formula	symmetry	case	functional	result
tetragonal ordered CdGe0.5Si0.5P2	I-4	neutral P vacancy (V_P), μ_P at the P-rich limit	r2SCAN meta-GGA	ΔE_f without atomic relaxation 2.91 eV; ΔM_tot 1 Bohr magnetons
orthorhombic barium metatantalate (BaTa2O6)	Pmma	(001) slab, terminated by 2 O over Ta2O2	r2SCAN meta-GGA	γ_surf 1.1 J/m²
Ga4AsP3	P-43m	P on Ga's site	r²SCAN with HSE06 band edges	(2+/+) defect level above the top of the valence band 0.87 eV; (2+/+) defect level below the bottom of the conduction band 1.07 eV; (+/0) defect level above the top of the valence band 1.19 eV; (+/0) defect level below the bottom of the conduction band 0.75 eV; (0/-) defect level above the top of the valence band 1.67 eV; (0/-) defect level below the bottom of the conduction band 0.27 eV
monoclinic C18H6F6N2O4	P21/c	O vacancy (V_O), 4e site (0.18, 0.66, 0.31)	r²SCAN+rVV10 with HSE06 band edges	number of unpaired electrons (q = 0) 0.00; number of unpaired electrons (q = -1) 1